{"compound": "KRbLaYTe₂S₂", "space_group": "P2/m, #10", "method": "HISS", "remark": "doubtful: the cell and its end members may not have kept one structure", "energy of mixing from KRbLaYTe4 and KRbLaYS4 in the P2/m structure [meV/atom]": 44.12}